First-principles data

non-crystalline InGaZnO₄, In atom (with a share of the trapped electrons; neighbours O at 2.13, 2.18, 2.22 and 2.23 Å; nearest metal Ga at 2.63 Å; 2.56 Å from the defect) at interstitial H (charge -1; as a hydroxyl; nearest metals Zn at 2.3 Å, Ga at 2.3 Å, In at 2.6 Å, Ga at 2.7 Å and Ga at 3.2 Å) by r2SCAN meta-GGA (remark: not checked against measurements; a learned potential made the glass; it may ionize in a larger cell; metals trap two of the electrons, and in HSE06 such forms are almost never as stable as charge +1; includes a lasting rearrangement of the glass; without the cell's charged background, about 0.2 eV higher per unit of positive charge; with the core hole its sign may differ) -> In 1s XPS binding energy shift (initial-state approximation) referenced to the mean of all In sites in the defect-free film 0.04 eV, ΔE_B(In 1s, initial state) with respect to the same site in the defect-free cell 0.03 eV